[r²SCAN] Ta₂V₃Si (space group P6₃/mmc): mean phonon frequency (Ta) = 122 cm-1, mean phonon frequency (V) = 235 cm-1, mean phonon frequency (Si) = 297 cm-1
[r²SCAN+rVV10] CdSc₂Se₄ (space group Fd3̄m): mean phonon frequency (Cd) = 102 cm-1, mean phonon frequency (Sc) = 198 cm-1, mean phonon frequency (Se) = 143 cm-1
[r²SCAN+rVV10] BaPtTe (space group P63/mmc): mean phonon frequency (Ba) = 86 cm-1, mean phonon frequency (Pt) = 70 cm-1, mean phonon frequency (Te) = 118 cm-1
[r²SCAN] ScSeS (space group P-1): mean phonon frequency (Sc) = 192 cm-1, mean phonon frequency (Se) = 132 cm-1, mean phonon frequency (S) = 242 cm-1
[r²SCAN] Gd₄Ru₆O₁₉ (space group I23): mean phonon frequency (Gd) = 96 cm-1, mean phonon frequency (Ru) = 269 cm-1, mean phonon frequency (O) = 441 cm-1
[r²SCAN] ScAuGe (space group P6₃mc): mean phonon frequency (Sc) = 188 cm-1, mean phonon frequency (Au) = 85 cm-1, mean phonon frequency (Ge) = 172 cm-1
[r²SCAN+U+rVV10] HfVBr₆ (space group P3̄1m): mean phonon frequency (Hf) = 117 cm-1, mean phonon frequency (V) = 200 cm-1, mean phonon frequency (Br) = 118 cm-1
[r²SCAN] Ge₃P₄ (space group P4̄3m): mean phonon frequency (Ge) = 188 cm-1, mean phonon frequency (P) = 280 cm-1
[r²SCAN] CuZnSnO₄ (space group Imma): mean phonon frequency (Cu) = 209 cm-1, mean phonon frequency (Zn) = 176 cm-1, mean phonon frequency (Sn) = 211 cm-1, mean phonon frequency (O) = 450 cm-1
[r²SCAN+rVV10] stibnite Sb₂S₃: mean phonon frequency (Sb) = 103 cm-1, mean phonon frequency (S) = 214 cm-1
[r²SCAN] NaCuSe (space group P4/nmm): mean phonon frequency (Na) = 164 cm-1, mean phonon frequency (Cu) = 81 cm-1, mean phonon frequency (Se) = 130 cm-1
[r²SCAN+rVV10] LuNb₆Cl₁₈ (space group R3̄): mean phonon frequency = 202 cm-1, Debye temperature of the mean phonon frequency = 387 K, widest phonon gap = 25 cm-1, zero point energy = 37.5 meV/atom, isochoric specific heat at 298 K = 0.415 J/(g K)
[r²SCAN+rVV10] KSnAs (space group P6₃mc): mean phonon frequency (K) = 112 cm-1, mean phonon frequency (Sn) = 110 cm-1, mean phonon frequency (As) = 148 cm-1
[r²SCAN] SnV₄O₁₂ (space group C2): mean phonon frequency (Sn) = 191 cm-1, mean phonon frequency (V) = 403 cm-1, mean phonon frequency (O) = 436 cm-1
[r²SCAN+rVV10] CsMnP (space group P4/nmm): mean phonon frequency (Cs) = 68 cm-1, mean phonon frequency (Mn) = 171 cm-1, mean phonon frequency (P) = 238 cm-1
[r²SCAN] double perovskite LiLa₂ReO₆: mean phonon frequency (Li) = 330 cm-1, mean phonon frequency (La) = 124 cm-1, mean phonon frequency (Re) = 183 cm-1, mean phonon frequency (O) = 394 cm-1